Simulation summary

CH3CH2I* → C2H5* + I* on Ru(0001) precovered with 1.3 hfac nm⁻², 1.59 nm² cell, hfac: hexafluoroacetylacetonate by RPBE//rev-vdW-DF2 (remark: the clean surface's cell may differ in width; further bonds break past the saddle) -> difference in gas-referenced transition-state energy between the covered and clean surfaces (covered − clean) -0.05 eV
reaction Ir(EtCp)(chd)* → Ir(cyclo[C(CHCH3)CHCHCHCH])(chd)* + H* on Ir(111) precovered with 3.7 NH per nm², 1.61 nm² cell, chd: 1,3-cyclohexadiene by rev-vdW-DF2 (remark: this method missed its lab check on clean surfaces' barriers; the layer has a lower arrangement that the search missed; the search may have missed a lower arrangement of the layer; it binds differently on the clean surface) -> difference in gas-referenced transition-state energy between the covered and clean surfaces (covered − clean) 0.92 eV
the reaction CH3CH2I* → C2H5* + I* on Mo(110) precovered with 1.7 PhEt per nm², 1.75 nm² cell, PhEt: ethylbenzene by r²SCAN+rVV10//rev-vdW-DF2 (remark: the same calculation in rev-vdW-DF2 missed its lab check on clean surfaces' barriers; a structure isn't fully relaxed; the search may have missed a lower arrangement of the layer; the clean surface's cell may differ in width) -> difference in gas-referenced transition-state energy between the covered and clean surfaces (covered − clean) 0.00 eV
reaction Rh(acac)(cod)* → Rh(cyclo[CH2CH2CHCHCH2CHCHCH])(acac)* + H* on Rh(211) precovered with 1.1 acac per nm², 1.78 nm² cell, acac: acetylacetonate, cod: 1,5-cyclooctadiene by r²SCAN+rVV10//rev-vdW-DF2 (remark: the same calculation in rev-vdW-DF2 missed its lab check on clean surfaces' barriers; the clean surface was searched harder than the layer; the slab's lower magnetic state isn't used) -> difference in gas-referenced transition-state energy between the covered and clean surfaces (covered − clean) 0.13 eV
RhCl(CO)* → RhCl* + CO* step on MnP-type RhSi(011) (setting b < a < c) with Si termination and 15.2 Si atoms nm⁻² of precoverage, 1.58 nm² cell by optB88-vdW//rev-vdW-DF2 (remark: the same calculation in rev-vdW-DF2 missed its lab check on clean surfaces' barriers; the barrier may be too high, as the path starts above the reactants' lowest state; the clean surface was searched harder than the layer; the clean surface's value is doubtful) -> difference in gas-referenced transition-state energy between the covered and clean surfaces (covered − clean) -0.13 eV
reaction Sc(acac)3* → Sc(CH3C(O)CHC(CH2)O)(acac)2* + H* on Al/Sc-terminated Al3Sc(111) precovered with 15.3 Al per nm², 2.03 nm² cell, acac: acetylacetonate by r²SCAN+rVV10//rev-vdW-DF2 (remark: the same calculation in rev-vdW-DF2 missed its lab check on clean surfaces' barriers; the surface itself rearranges; the layer rearranges into a higher form than its reference, and a lower one may exist; it binds differently on the clean surface) -> difference in gas-referenced transition-state energy between the covered and clean surfaces (covered − clean) 1.47 eV
reaction CO* → C* + O* on Si-terminated NbSi2(10-12) precovered with 11.7 O per nm², 1.53 nm² cell by RPBE//rev-vdW-DF2 (remark: the layer has a lower arrangement that the search missed; the surface itself rearranges; may include a further rebuilding of the surface) -> difference in gas-referenced transition-state energy between the covered and clean surfaces (covered − clean) -0.59 eV